Simulation summary

crystal  symmetry  case  measured  theory  remark  result
Mg2Zn2Se3Te  #8  -  -  PBEsol  doubtful  ⟨ε∞⟩ 6.390; static refractive index n(0) averaged over directions 2.528
KNaYScTe4  P2/m  -  -  r2SCAN  doubtful  ⟨ε∞⟩ 6.719; static refractive index n(0) averaged over directions 2.592
magnesium thioaluminate  #111  -  -  PBEsol  -  ⟨ε∞⟩ 4.697; static refractive index n(0) averaged over directions 2.167; Δn (ne − no) -0.080
AgBiSTe  #160  on the lattice of NaBiSTe  -  PBEsol  doubtful  ⟨ε∞⟩ 18.77; static refractive index n(0) averaged over directions 4.333
KHI2  C2/c  -  -  r2SCAN  -  ⟨ε∞⟩ 2.985; static refractive index n(0) averaged over directions 1.728
K2HfF4BrCl  #8  -  -  PBEsol  -  ⟨ε∞⟩ 2.482; static refractive index n(0) averaged over directions 1.575
cubic scandium fluoride  -  -  refractive index = 1.401 (at 589 nm, only one index listed)  r2SCAN+D3(BJ)-ATM  -  ⟨ε∞⟩ 2.123; static refractive index n(0) averaged over directions 1.457; Δn (ne − no) 0.000
RbBeCl3  Cmc21  -  -  r2SCAN  -  ⟨ε∞⟩ 2.437; static refractive index n(0) averaged over directions 1.561
strontium bromide iodide  #62  -  -  r2SCAN+D3(BJ)  -  ⟨ε∞⟩ 3.861; static refractive index n(0) averaged over directions 1.965
CaH4O2BrCl  #8  -  -  AM05  -  ⟨ε∞⟩ 2.418; static refractive index n(0) averaged over directions 1.555; wavenumber of the lowest-lying optical phonon at the Brillouin zone centre (negative if imaginary) 41.27 1/cm
Ag2ZnGeS4  #7  -  -  PBEsol  doubtful  ⟨ε∞⟩ 7.718; static refractive index n(0) averaged over directions 2.778
HP-Bi2O3  P31c  -  Bi2O3 (P21/c): refractive index = 2.45 (at 589 nm)  r2SCAN+D4  -  ⟨ε∞⟩ 6.383; static refractive index n(0) averaged over directions 2.526; Δn (ne − no) 0.038
Rb3SbF6  #146  -  -  r2SCAN+D4  -  ⟨ε∞⟩ 2.235; static refractive index n(0) averaged over directions 1.495; Δn (ne − no) -0.024
Mg4ZrSnO8  P2/m  -  -  r2SCAN+D3(BJ)  -  ⟨ε∞⟩ 3.446; static refractive index n(0) averaged over directions 1.856
Zn4As2IBr  #82  +1.6% biaxial strain in the (100) plane  -  PBEsol  doubtful  ⟨ε∞⟩ 7.891; static refractive index n(0) averaged over directions 2.809
YSc2In3Te4S2  #5  -  -  PBEsol  doubtful  ⟨ε∞⟩ 15.06; static refractive index n(0) averaged over directions 3.881